crystal	case	theory	remark	thermodynamic threshold (T = 0 K) [eV]
the gas-phase dissociative ionization e⁻ + Ir(CO)(PMe3) → Ir(PMe3) + CO⁺ + 2 e⁻	-	CCSD(T)//ωB97X-D3(BJ)	not checked against measurements	16.20
gas-phase dissociative ionization e⁻ + WCl5(SMe) → WCl5 + SMe⁺ (rearranged) + 2 e⁻	-	PBE0-D3(BJ)//ωB97X-D3(BJ)	not checked against measurements	9.46
gas-phase dissociative electron attachment e⁻ + Zr(SiMe3)(OMe)3 → Zr(OMe)3⁻ + SiMe3	-	PBE0-D3(BJ)//ωB97X-D3(BJ)	not checked against measurements	2.25
gas-phase dissociative ionization e⁻ + GaMe3(NCMe) → GaMe3⁺ + MeCN + 2 e⁻	NCMe: acetonitrile	CCSD(T)//ωB97X-D3(BJ)	not checked against measurements	9.13
gas-phase ion-pair formation e⁻ + Se(NMe2)(OH) → Se(OH)⁻ + NMe2⁺ (rearranged) + e⁻	-	r2SCAN-D4//ωB97X-D3(BJ)	not checked against measurements	6.38
gas-phase dissociative ionization e⁻ + Mg(EtCp)(OH) → Mg(EtCp)⁺ + OH + 2 e⁻	-	B2GP-PLYP-D3(BJ)//ωB97X-D3(BJ)	not checked against measurements	11.09
the gas-phase dissociative ionization e⁻ + As(NH2)(NHtBu)2 → As(NHtBu)2⁺ + NH2 + 2 e⁻	-	PBE0-D3(BJ)//ωB97X-D3(BJ)	not checked against measurements	8.40
the gas-phase dissociative ionization e⁻ + SbCl2(OSiMe3) → SbCl2 + OSiMe3⁺ (rearranged) + 2 e⁻	-	CCSD(T)//ωB97X-D3(BJ)	not checked against measurements	10.01
gas-phase dissociative ionization e⁻ + ScCl2(OtBu) → ScCl(OtBu)⁺ + Cl + 2 e⁻	-	PBE0-D3(BJ)//ωB97X-D3(BJ)	not checked against measurements	11.36
the gas-phase ion-pair formation e⁻ + Co(CO)2(NO)(PMe3) → Co(CO)2(NO)⁻ + PMe3⁺ + e⁻	-	B2GP-PLYP-D3(BJ)//ωB97X-D3(BJ)	not checked against measurements	8.05
reaction Mn(SiH3)(CO)5(g) + e⁻ → Mn(CO)5(g) + SiH3⁺(g) + 2e⁻	-	r2SCAN-D4//ωB97X-D3(BJ)	not checked against measurements	10.82
gas-phase dissociative electron attachment e⁻ + Hf(SiCl3)(NMe2)3 → Hf(SiCl3)(NMe2)2⁻ + NMe2	-	PBE0-D3(BJ)//ωB97X-D3(BJ)	not checked against measurements; a ground state's spin is unsure	3.22
the gas-phase dissociative electron attachment e⁻ + BMe3(PMe3) → BMe2(PMe3)⁻ + CH3	-	r2SCAN-D4//ωB97X-D3(BJ)	not checked against measurements	3.61
the gas-phase ion-pair formation e⁻ + TiCp(NMe2) → TiCp⁺ + NMe2⁻ + e⁻	-	CCSD(T)//ωB97X-D3(BJ)	not checked against measurements	8.91
NbCl4⁻ formation by electron attachment to gas-phase NbFCl4 with loss of a neutral fluorine atom	-	CCSD(T)//ωB97X-D3(BJ)	not checked against measurements; some of this molecule's thresholds have a large triples correction	1.97
gas-phase dissociative electron attachment e⁻ + InCl3(NCMe) → InCl3⁻ + MeCN	NCMe: acetonitrile	CCSD(T)//ωB97X-D3(BJ)	not checked against measurements	-1.46